formula & space group & system & method & result & expt. \\
\hline
MoO$_4$Ta & I4$_1$md & - & r2SCAN+U & ρ 7.85 g/cm³ & - \\
BF$_4$Hg & C2 & - & r2SCAN & ρ 5.25 g/cm³ & - \\
F$_6$LiNbV & P4$_2$nm & - & r2SCAN & ρ 4.00 g/cm³; cohesive energy of the solid 5.03 eV per atom & - \\
CoCu$_6$O$_8$ & Fm-3m & - & r2SCAN & ρ 5.20 g/cm³; signed distance to the hull of all other phases (positive above) 72 meV/atom; cohesive energy of the solid 4.15 eV per atom; total DOS at the Fermi energy 0.36 per eV per atom & - \\
AlB2-type B$_2$Nb & - & - & r2SCAN & ρ 6.86 g/cm³; cohesive energy of the solid 7.00 eV per atom; total DOS at the Fermi energy 0.33 per eV per atom & density 7000 kg/m³ (hexagonal), cohesive energy 480.3 kcal/mol (derived from the formation enthalpy) \\
CsFe$_2$P$_2$ & I4/mmm & - & PBE & ρ 4.90 g/cm³; signed distance to the hull of all other phases (positive above) -6 meV/atom; cohesive energy of the solid 4.02 eV per atom; total DOS at the Fermi energy 0.72 per eV per atom & - \\
Cs2FeAuF6 & Fm-3m & - & r2SCAN+U & ρ 5.95 g/cm³ & - \\
Hf3CoNi2Ga3 & P-62m & - & r2SCAN & ρ 11.21 g/cm³; signed distance to the hull of all other phases (positive above) 22 meV/atom; cohesive energy of the solid 5.23 eV per atom; total DOS at the Fermi energy 0.21 per eV per atom & - \\
Fe$_4$Na$_3$O$_8$ & C2 & - & r2SCAN & ρ 3.29 g/cm³; signed distance to the hull of all other phases (positive above) 65 meV/atom; cohesive energy of the solid 4.64 eV per atom & - \\
Ba3Mo2O5N2 & Imm2 & - & r2SCAN & ρ 6.68 g/cm³; cohesive energy of the solid 5.61 eV per atom; total DOS at the Fermi energy 0.22 per eV per atom & - \\
AuF$_7$Mg & Imma & - & r2SCAN & ρ 4.45 g/cm³; signed distance to the hull of all other phases (positive above) -34 meV/atom; cohesive energy of the solid 3.19 eV per atom & - \\
MnFeCo4AlSi & P4/mmm & - & r2SCAN & ρ 7.51 g/cm³; signed distance to the hull of all other phases (positive above) 10 meV/atom; cohesive energy of the solid 4.81 eV per atom; total DOS at the Fermi energy 0.24 per eV per atom & - \\
FePBr8 & F-43m & - & PBE & ρ 2.70 g/cm³; signed distance to the hull of all other phases (positive above) 34 meV/atom; cohesive energy of the solid 2.31 eV per atom & - \\
TlScSe2 & P63/mmc & - & r2SCAN+rVV10 & ρ 6.61 g/cm³; signed distance to the hull of all other phases (positive above) -46 meV/atom; cohesive energy of the solid 4.45 eV per atom & - \\
Bi2MnO6 & P42/mnm & - & r2SCAN+U & ρ 8.05 g/cm³; total DOS at the Fermi energy 0.156 per eV per atom & - \\
Fe$_2$Se$_4$Sr & I4/m & - & r2SCAN+rVV10 & ρ 4.95 g/cm³; signed distance to the hull of all other phases (positive above) 27 meV/atom; cohesive energy of the solid 4.14 eV per atom & - \\
MnSbZn & P2$_1$/m & - & r2SCAN & ρ 7.07 g/cm³; total DOS at the Fermi energy 0.35 per eV per atom & MnSbZn (ZrSiSe type, P4/nmm): density 7.11 g/cm³ (refined occupancies Mn 0.889, Zn 0.942, X-ray diffraction) \\
wurtzite InP & - & - & r2SCAN+rVV10 & ρ 4.75 g/cm³; signed distance to the hull of all other phases (positive above) -246 meV/atom; cohesive energy of the solid 3.44 eV per atom & InP (F-43m): density 4.787 g/cm³ (300 K), cohesive energy 630 kJ/mol, or 3.26 eV per atom (heats of formation) \\
Cl$_5$CoCs$_3$ & I4/mcm & - & r2SCAN+U+rVV10 & ρ 3.53 g/cm³; signed distance to the hull of all other phases (positive above) -13 meV/atom & - \\
N$_2$S$_3$O·H$_2$O & P1 & - & r2SCAN+D4 & ρ 2.03 g/cm³; signed distance to the hull of all other phases (positive above) 328 meV/atom & - \\
AcLaS$_2$Se & Pnma & - & r2SCAN+D4 & ρ 6.21 g/cm³; signed distance to the hull of all other phases (positive above) -9 meV/atom & - \\
La2CdO2Se2 & P42/nmc & - & PBE & ρ 6.09 g/cm³; signed distance to the hull of all other phases (positive above) 2 meV/atom; cohesive energy of the solid 5.35 eV per atom & density 6.256 g/cm³ (tetragonal, calculated from lattice parameters) \\
F$_6$KSb & P4$_2$/mcm & - & r2SCAN & ρ 3.43 g/cm³; signed distance to the hull of all other phases (positive above) -241 meV/atom; cohesive energy of the solid 3.86 eV per atom & F6KSb (cubic, Ia-3): density 3.457 g/cm³ \\
Ni$_3$Rh$_2$Sb$_3$Sr & Cmcm & - & PBE & ρ 7.96 g/cm³; signed distance to the hull of all other phases (positive above) 37 meV/atom; cohesive energy of the solid 4.33 eV per atom; total DOS at the Fermi energy 0.57 per eV per atom & - \\
AsNiTi & Pnma & - & PBEsol & ρ 7.52 g/cm³; total DOS at the Fermi energy 0.72 per eV per atom & - \\
FeNaO$_2$ & Fd-3m & - & r2SCAN & ρ 2.51 g/cm³; cohesive energy of the solid 4.26 eV per atom & FeNaO2 (phase not stated): density 4.05 g/cm³ \\
B$_2$CoNi$_3$ & Fmm2 & - & r2SCAN & ρ 8.30 g/cm³; signed distance to the hull of all other phases (positive above) 21 meV/atom; cohesive energy of the solid 5.42 eV per atom; total DOS at the Fermi energy 0.49 per eV per atom & - \\
CdMn3FeTaO8 & R3m & - & r2SCAN & ρ 6.26 g/cm³; cohesive energy of the solid 5.35 eV per atom & - \\
ZrReSi & P-62m & - & r2SCAN & ρ 10.56 g/cm³; cohesive energy of the solid 6.80 eV per atom; total DOS at the Fermi energy 0.24 per eV per atom & - \\
In(OH)$_2$F·H$_2$O & P-1 & - & r2SCAN+rVV10 & ρ 3.60 g/cm³; signed distance to the hull of all other phases (positive above) 32 meV/atom; cohesive energy of the solid 3.86 eV per atom & - \\
cubic Laves phase Co$_2$Sc & - & without spin polarization & r2SCAN & ρ 6.94 g/cm³; cohesive energy of the solid 4.62 eV per atom; total DOS at the Fermi energy 0.97 per eV per atom & - \\
Cd$_2$NiY$_6$ & Immm & - & r2SCAN & ρ 5.48 g/cm³; signed distance to the hull of all other phases (positive above) 54 meV/atom; cohesive energy of the solid 3.74 eV per atom; total DOS at the Fermi energy 1.05 per eV per atom & - \\